First-principles data

## hafnium tungsten aluminum carbide (HfWAlC) (#187), pressurized to 2 GPa
DFT-PBEsol results
cell length a: 3.095 Å
c-axis length: 13.79 Å
crystal density: 11.65 g/cm3
average nearest-neighbor distance: 2.328 Å
minimum first-shell distance around Al: 2.768 Å
maximum first-shell bond length around aluminum: 3.095 Å

## TiMn2 Laves phase, -0.75% (0001) biaxial strain
DFT-r2SCAN results
cell length a: 4.664 Å
c-axis length: 7.823 Å
crystal density: 7.110 g/cm3
average nearest-neighbor distance: 2.441 Å
minimum first-shell distance around Ti: 2.737 Å
maximum first-shell bond length around titanium: 2.926 Å
experiment: unstrained TiMn2 (MgZn2 type (C14), P63/mmc): a = 4.826, c = 7.924 Å

## potassium nickel vanadium oxide (KNiV2O7) (#13)
PBE+U results
cell length a: 8.226 Å
unit-cell edge length b: 4.933 Å
c-axis length: 6.935 Å
β (conventional cell): 101.0 °

## LiFeS2O8 (#12)
DFT-PBEsol results
cell length a: 7.915 Å
unit-cell edge length b: 5.200 Å
c-axis length: 6.636 Å
crystal density: 3.104 g/cm3
average nearest-neighbor distance: 1.556 Å
β (conventional cell): 93.22 °